DFT results

Crystal & Symmetry & System & Functional & Remark & Binding energy to the dislocation (positive = attractive) at a Fermi level 0.08 eV above the VBM [eV] & Binding energy to the dislocation (positive = attractive) at a Fermi level 0.59 eV above the VBM [eV] \\
\hline
Si & Fd$\bar{3}$m & Cr_i at the 90° Shockley partial, Burgers vector 1/6⟨112⟩, line along ⟨110⟩, glide plane (111), core structure: glide set, with the single-period reconstruction, one defect per 15.4 Å of line & r2SCAN & this method missed its lab check; the clean core has a lower form, which was corrected for & 0.37 & 0.55 \\